Calculated properties

We ran LDA on a (110) film of BiNa (thickness ≈ 12 Å, indexed as {100} in the underlying cubic cell, Li substituted for the outermost Na) and found that its work function Φ is 4.16 eV.
When a (001) slab of cubic SrSi2 (d_slab = 8.2 Å) is calculated with HSE, the work function Φ is 3.54 eV.
We ran GGA-PBEsol on a sheet of PdTa2S2Se4 (remark: doubtful) and found that its work function Φ is 5.44 eV.
When a (10-10) slab of Sn2AuPd (P-3m1) (d_slab = 14.6 Å) is calculated with GGA-PBE, the work function Φ is 4.23 eV.